ferroelectric orthorhombic HfO$_{2}$, N$_\text{O}$–Si$_\text{Hf}$ center, charge -1, at a 4-fold site of O, C1 symmetry, atom: the defect's N, with 1 Si, 3 Hf and 2 O as neighbours by DFT-r2SCAN (remark: the structure may be metastable in r2SCAN) => highest local vibrational mode (LVM) frequency with only this atom allowed to move 749 cm-1, second-highest vibrational wavenumber from the single-atom partial Hessian (all other atoms frozen) 537 cm-1, lowest principal Einstein frequency of the atom with the rest of the lattice held fixed 479 cm-1
α-quartz GeO2 (P3121), F on O's site next to F on O's site, charge 0 by DFT-r2SCAN (remark: such values missed their lab check) => initial-state ΔBE(O 1s) vs. defect-free crystal (single atom at r = 3.7 Å from defect center) -0.27 eV, initial-state ΔBE(Ge 2p) vs. defect-free crystal (single atom at r = 3.8 Å from defect center) 0.48 eV, initial-state O 1s BE shift vs. pristine bulk (one atom at 3.9 Å from the defect center, lower-valued of 2 distinct environments there) -0.20 eV, initial-state ΔE$_{B}$(O 1s) w.r.t. perfect crystal (one atom at r = 3.9 Å from defect center, higher-valued of 2 site types at this r) 0.23 eV, initial-state ΔBE(Ge 2p) vs. defect-free crystal (single atom at r = 4.0 Å from defect center) -0.07 eV, initial-state ΔBE(O 1s) vs. defect-free crystal (single atom at r = 4.0 Å from defect center) -0.19 eV
amorphous indium-zinc oxide (1:2 In:Zn), Zn atom (bonded to 4 O; 3.31 Å from the defect) at an O vacancy with one H 2.9 Å away (charge -1; as H on metal; the missing O was bonded to 4 Zn; the metals nearest to the vacant site are Zn at 1.5 Å, Zn at 1.6 Å, Zn at 1.8 Å, Zn at 2.3 Å and Zn at 3.2 Å) by LAK on r²SCAN geometries (remark: such values missed their lab check; a learned potential made the glass; it may ionize in a larger cell; metals trap two of the electrons, and in HSE06 such forms are almost never as stable as charge +1) => ⁶⁷Zn NQCC (C_Q) 23.4 MHz
the aqueous equilibrium [Ge(OH)6]²⁻ + C9H7NO ⇌ [Ge(C9H6NO)(OH)5]²⁻ + H2O, ligand, in any protonation state: 8-hydroxyquinolinate by PBE0-D3(BJ)/SMD//B3LYP-D4 with no outer waters (remark: not checked against measurements, and ωB97M-V/SMD's mean absolute error on binding constants is 9.3 log units) => log K at 25 °C 0.0
diamond cubic Si (Fd$\bar{3}$m, No. 227), Se$_\text{Si}$–Sn$_\text{Si}$ center, charge +1, spin 1/2, about C3v symmetry, nucleus: Sn with 3 Si at 2.52 Å and 1 Se at 2.71 Å, part of the defect, 4.15 Å from the atom with the most spin by DD-PBE0 on HSE06 geometries (remark: probably depends on the cell's size; the isotropic part lacks core polarization) => isotropic ¹¹⁹Sn hyperfine coupling constant A$_{iso}$ 3.47 MHz, anisotropic ¹¹⁹Sn hyperfine coupling constant b (A∥ = a + 2b) -48.9 MHz
clean (100) surface of TiN, F atom (in FS; bonded to S) of reacted SF4 (split into FS (on Ti) and 3 × F (on Ti)), coverage 0.86 per nm² by PBEsol ΔSCF on r²SCAN+rVV10 geometries (remark: its lab check passed, but had no case like this; other products may be lower) => F 1s binding energy (referenced to the Fermi level, calibrated to one measured line) 684.65 eV
HCHO* → CH$_{2}$* + O* on acac-precovered Ru(0001) (2.5 acac/nm²), 1.59 nm² cell, acac: acetylacetonate by harmonic transition-state theory on rev-vdW-DF2 (remark: this method missed its lab check on clean surfaces' barriers; the barrier may be too high, as the path starts above the reactants' lowest state; any barrier to entering the layer is left out) => log10(s$_{r}$) at 300 °C, with s$_{r}$ the reactive sticking coefficient without blocking by the layer -0.7
reaction Ir(C2H4)2(acac)* → Ir(CH3C(O)CC(CH3)O)(C2H4)2* + H* on Ir(211) precovered with 1.6 acac per nm², 1.82 nm² cell, acac: acetylacetonate by harmonic transition-state theory on optB88-vdW//rev-vdW-DF2 (remark: the same calculation in rev-vdW-DF2 missed its lab check on clean surfaces' barriers; the layer has a lower arrangement that the search missed; the layer rearranges into a higher form than its reference, and a lower one may exist; the search may have missed a lower arrangement of the layer; may be too fast, as any rise to the separated fragments isn't counted) => log10(k$_{f}$/s⁻¹) at 200 °C 1.9, log10(k$_{f}$/s⁻¹) at 300 °C 3.6, log10(k$_{f}$/s⁻¹) at 400 °C 4.9, log10(s$_{r}$) at 300 °C, with s$_{r}$ the reactive sticking coefficient without blocking by the layer 0.0
a-InGaZnO (In:Ga:Zn = 5:1:3), Ga atom (with a share of the trapped electrons; neighbours O at 1.88, 1.95 and 1.97 Å; nearest metal In at 2.64 Å; 4.63 Å from the defect) at interstitial H (charge -1; as a hydroxyl; nearest metals Zn at 2.6 Å, Zn at 2.6 Å, In at 2.6 Å, In at 2.6 Å and Ga at 2.7 Å) by DFT-r2SCAN (remark: a learned potential made the glass; metals trap two of the electrons, and in HSE06 such forms are almost never as stable as charge +1; includes a lasting rearrangement of the glass) => sphere-projected s population difference for the same atom (defective minus defect-free) 0.12
amorphous In-Zn oxide (In:Zn = 2:1), O atom (bonded to 3 In; 2.56 Å from the defect) at an O vacancy holding two H (charge +2; as one H on metal and a hydroxyl; the missing O was bonded to 4 In; nearest metals In at 1.9 Å, In at 2.0 Å, In at 2.4 Å, In at 2.6 Å and In at 3.3 Å) by DFT-r2SCAN (remark: not checked against measurements; a learned potential made the glass; includes a lasting rearrangement of the glass; without the cell's charged background, about 0.2 eV higher per unit of positive charge; with the core hole its sign may differ) => initial-state ΔBE(O 1s) vs. the O mean in the defect-free film -0.42 eV, ΔE$_{B}$(O 1s, initial state) with respect to the same site in the defect-free cell 0.21 eV
SiO$_{2}$ (P4$_{2}$/mnm, No. 136), rutile-type structure, in tension along [001], other stresses relaxed by DFT-r2SCAN (remark: past the first instability in r2SCAN) => d(Si–O) of the most stretched bond at tensile strain ε = 32.5% 2.114 angstrom
a-InGaZnO$_{4}$ surface at a coverage of 6.9 OH/nm², band of the bend of OH bonded to Al and In (the higher in wavenumber of 2 such; one mode per cell) at the reacting site after the step O-AlCl2* + H2O → O-AlCl(OH)* + HCl (earlier: AlCl3 monomer binds at O-H and loses Cl as HCl), 1.2 nm² cell by rev-vdW-DF2 (remark: not checked against measurements; one small patch, and a learned potential made the glass; the product may have lower forms) => infrared intensity per cell for polarization perpendicular to the surface 4.5 km/mol
amorphous phase of TeO$_{2}$, reaction Te-O + NH3 → Te-NH2 + H-O of one molecule with one Te-O bond, at one 1.95 Å bond picked for a low transition state, with the attacked Te bonded to 4 O, and the leaving O to 2 Te at an angle of 134° to the bond by r²SCAN on r²SCAN+rVV10 geometries (remark: the same calculation in r2SCAN+rVV10 missed its lab check on reaction energies; a learned potential made the glass; other bonds change too) => overall reaction energy from the free gas molecule and guest-free glass to the product (negative if downhill) 0.42 eV
gas-phase silylation reaction NiCl$_{2}$ + Si$_{2}$Cl$_{6}$ → Ni(SiCl$_{3}$)Cl + SiCl$_{4}$ by ωB97X-D3(BJ) => Δ‡S at 298 K and 1 bar (triplet path, vs. separated reactants) -168.5 J/(mol K), ΔZPVE from separated reactants to the transition state on the triplet PES 2.3 kJ mol⁻¹
HfO$_{2}$, tetragonal, S.G. P42/nmc, cation sites 12.5% Y and 6.25% W, stress-free, one quasi-random Hf26Y4W2O64 cell by DFT-r2SCAN (remark: the same calculation in r2SCAN+rVV10 missed its lab check; the tetragonal cell is distorted, and is tetragonal only on average) => mean static k value at fixed strain 30.4, lowest eigenvalue of the clamped static dielectric tensor 23.5, intermediate principal low-frequency dielectric constant at constant strain, ionic plus electronic 33.7, largest eigenvalue of the static dielectric tensor at fixed strain 34.1
an extra Ru atom in amorphous La2O3, charge +2, mean over cells by DFT-r2SCAN (remark: not checked against measurements; a learned potential made the glass; a lower path may be missing; may be too low, as a lower state was found; a saddle is unconfirmed; the glass settles at the lowest site, which raises the barrier) => migration barrier over 10 Å from the lowest-energy site 4.21 eV
antiparallel bilayer of GaSe-type AlSe on PtSe2 sliding from AbC AccA to AbC BaaB stacking, sites lettered from the bottom, anions in capitals, strained to a common lattice by rev-vdW-DF2 (remark: not checked against measurements; sensitive to the choice of valence shells) => interlayer binding energy (in AbC BaaB stacking) 17.77 meV/Å², sliding barrier height leaving AbC BaaB stacking 18.18 meV per unit cell, sliding barrier per area (out of AbC BaaB stacking) 1.505 meV/Å², sliding barrier out of AbC AccA stacking 17.00 meV per unit cell, peak interlayer shear stress (out of AbC BaaB stacking) 343 MPa
a-InGaZnO (In:Ga:Zn = 1:4:1), Ga atom (bonded to 4 O; 3.31 Å from the defect) at interstitial H (charge -1; as H on metal; nearest metals Ga at 1.6 Å, Ga at 1.8 Å, Zn at 2.8 Å, Ga at 3.1 Å and In at 3.2 Å) by DFT-r2SCAN (remark: not checked against measurements; a learned potential made the glass; usually not the lowest form at this charge; without the cell's charged background, about 0.2 eV higher per unit of positive charge; with the core hole its sign may differ) => initial-state ΔBE(Ga 1s) vs. the Ga mean in the defect-free film 0.38 eV, ΔE$_{B}$(Ga 1s, initial state) with respect to the same site in the defect-free cell -0.01 eV
the reaction Al(C2H5)2* → Al(C2H5)* + C2H5* on Al-terminated NiAl(100) by harmonic transition-state theory on rev-vdW-DF2 (remark: this method missed its lab check on barriers) => log10(k$_{f}$/s⁻¹) at 200 °C 11.3, log10(k$_{f}$/s⁻¹) at 300 °C 11.5, log10(k$_{f}$/s⁻¹) at 400 °C 11.6, log₁₀(k_−1/s⁻¹), reverse step, per site with θ = 1 for each reacting adsorbate, T = 300 °C 4.1
amorphous gallium-zinc oxide (1:1 Ga:Zn), Ga atom (bonded to 4 O at 1.82 to 1.89 Å) (the higher in coupling of 2 such), defect-free, quenched sample 6 by DFT-r2SCAN (remark: such values missed their lab check; a learned potential made the glass) => C_Q(⁷¹Ga) 15.6 MHz, asymmetry parameter η of the electric field gradient tensor 0.25
A-La$_{2}$O$_{3}$, Ag$_\text{La}$ by r²SCAN with HSE06 band edges (remark: less sure for a partly filled d or f shell; r2SCAN misplaces the host's 4f levels; a lower state may be missing; the host's gap may be too narrow) => (-2/-4) CTL above the VBM 4.54 eV, (-2/-4) CTL below the CBM 0.74 eV
gaseous InFCl, name: chlorofluoroindium by binary-encounter-Bethe (BEB) theory on G0W0 levels//ωB97X-D3(BJ) (remark: not checked against measurements) => electron-impact ionisation rate coefficient for Maxwellian electrons at kT = 2 eV 1.8e-16 m³/s, electron-impact ionisation rate coefficient for Maxwellian electrons at kT = 3 eV 1.6e-15 m³/s, electron-impact ionisation rate coefficient for Maxwellian electrons at kT = 5 eV 1.1e-14 m³/s, electron-impact ionisation rate coefficient for Maxwellian electrons at kT = 10 eV 5.7e-14 m³/s
transfer of one iodine atom from ScI$_{3}$* to the surface, leaving ScI$_{2}$*, on Al$_{3}$Sc(111) (Al/Sc-terminated, 3.4 preadsorbed CH$_{3}$CH(CH$_{2}$)CH$_{3}$/nm²), 1.16 nm² cell by rev-vdW-DF2 (remark: this method missed its lab check on clean surfaces' barriers; the barrier may be too high, as the path starts above the reactants' lowest state; the saddle has no imaginary mode on a rigid slab; the layer rearranges into a higher form than its reference, and a lower one may exist) => ΔΔE_TS (covered − clean, each vs. gas phase) 2.13 eV
amorphous In-Zn oxide (In:Zn = 1:1), Zn atom (bonded to 4 O; 3.84 Å from the defect) at an O vacancy holding one H (charge +1; as H on metal; the missing O was bonded to 1 In and 2 Zn; nearest metals Zn at 1.7 Å, Zn at 1.9 Å, In at 2.2 Å, Zn at 3.3 Å and Zn at 3.5 Å) by DFT-r2SCAN (remark: such values missed their lab check; a learned potential made the glass) => ⁶⁷Zn NQCC (C_Q) 23.9 MHz, asymmetry parameter η of the electric field gradient tensor 0.31
3C-SiC (F-43m), Fe on Si's site, net spin 3 μB at charge +1 and 4 μB at charge 0 by DFT-r2SCAN (remark: a lower electronic state was found; from an extrapolated curve; such barriers missed their lab check, and real ones can be far lower) => classical barrier to electron trapping by the defect in charge state +1, from configuration-coordinate curves 0.62 eV, classical thermal barrier for hole capture from the 1D configuration-coordinate model, starting charge state 0 0.08 eV
InAs (F$\bar{4}$3m, No. 216), under a constant hydrostatic tension of 2 GPa, in shear on (111) along [11-2], other stresses relaxed, stress and strain counted from the hydrostatic state by RPBE => shear stress (true) at 42% applied shear strain 3.75 GPa, shear stress (true) at 45.5% applied shear strain 3.71 GPa, shear stress (true) at 49% applied shear strain 3.59 GPa
reaction AlH2(acac)* → AlH(acac)* + H* on Al/Cu-terminated η2-CuAl(001) (axes b < c < a), acac: acetylacetonate by optB88-vdW//rev-vdW-DF2 (remark: this method puts whole depositions too far uphill) => surface reaction energy ΔE, each adsorbate in its own cell 0.05 eV
zircon-type HfSiO$_{4}$, B$_\text{Si}$–N$_\text{O}$ center, charge +3, spin 1/2, about C1 symmetry, nucleus: Si with 4 O at 1.62 to 1.64 Å, 3.06 Å from the atom with the most spin by r²SCAN on HSE06 geometries => spin density integrated over the atom's Voronoi cell 0.001 electrons
(0001) face of beta-Si$_{3}$N$_{4}$ carrying 6.0 NH$_{2}$ sites and 6.0 NH sites per nm², band of the free N-H stretch of hydrogen-bonded NH2 bonded to Hf and Si (the higher in wavenumber of 2 such; one mode per cell) at the reacting site before the step N-H* + N-Hf(NH2)3* → (N)2Hf(NH2)2* + NH3 (earlier: HfCl4 binds at N-H and loses Cl as HCl, then NH3 replaces the grafted group's Cl with NH2, releasing HCl (three times)), 1.5 nm² cell by DFT-PBEsol (remark: not checked against measurements) => infrared intensity per cell for polarization perpendicular to the surface 3.1 km/mol
2H-MoS$_{2}$ (space group P63/mmc) with Re replacing 2% of the Mo atoms (3.7×10²⁰ cm⁻³), bulk layered crystal, periodic array of neutral dopants, at the undoped r2SCAN+rVV10 lattice, no spin-orbit coupling by r²SCAN on r²SCAN+rVV10 geometries (remark: not checked against measurements; one dopant per cell can't show mixed charge states) => free electrons per dopant 1
Cu (Fm$\bar{3}$m, No. 225), Mo_Cu–Ti_Cu defect pair, 108-site supercell by PBEsol on rescaled r²SCAN geometries (remark: not checked against measurements; the interaction reaches far, so further shells and periodic images may matter; only an order of magnitude, with no vibrational entropy) => common logarithm of the equilibrium pair formation constant at 100 °C (pairs over the product of unbound solutes, each normalised per host atom, at infinite dilution) 7.0, common logarithm of the equilibrium pair formation constant at 400 °C (pairs over the product of unbound solutes, each normalised per host atom, at infinite dilution) 4.4
Y–O bond cleavage in the yttrium silicate cluster model Y(OH)$_{2}$(H$_{2}$O)–OSi(OH)$_{3}$ by aqueous H$_{2}$O$_{2}$ with the reagent's O–O bond left intact, 3 further explicit waters, etchant at 1 mol/L, a path on which the metal first binds the new group by ωB97M-V/SMD//B3LYP-D4 (remark: this method missed its lab check; the metal has fewer neighbors than in many solids, so may react far more easily than its film; the metal may hold too few waters; ωB97M-V's barriers on metals are below measured ones; forms with a further bridge, which can be much lower, were left out) => Δ‡G at 25 °C (greatest increase from the reactants or any preceding local minimum) 34.9 kJ mol⁻¹, log10 of the per-bond transition state theory rate in s⁻¹ at 25 °C in 1 M etchant 6.7